Task: estimate the r2SCAN on HSE06 geometries result for Rh on Si's site in 4H-SiC (P63mc) (4H polytype, charge -2, spin 3/2, on the hexagonal site of Si, about C3v symmetry, nucleus: C with 4 Si at 1.86 to 1.91 Å, 4.77 Å from the atom with the most spin, mean of 9 alike).
Answer: net spin on the atom (in its Voronoi cell) 0.021 electrons

Task: estimate the DD-PBE0 on HSE06 geometries result for a Mg atom occupying a Ga lattice site paired with a P vacancy in 3C-gallium phosphide (charge -3, spin 1/2, about Cs symmetry, nucleus: P with 3 Ga at 2.33 to 2.34 Å and 1 Mg at 2.59 Å, 4.28 Å from the atom with the most spin, mean of 2 alike).
Answer: net spin on the atom (in its Voronoi cell) 0.009 electrons